First-principles data

According to r2SCAN+U with independent particles and r2SCAN+U's gap, at long wavelengths, Sr2Cu3O5 (space group Cmmm) has a Δn(ω→0) in the IPA of 0.885 and an independent-particle refractive index in the long-wavelength limit of 2.50.

According to the Boltzmann equation for a metal (r2SCAN, scaled by Ziman's formula, with PBEsol's spin-orbit correction), B2 TlMg has a Ziman resistivity ρ_e-ph at T = 77 K (r²SCAN plus SOC correction, if any) of 2.78 uOhm cm.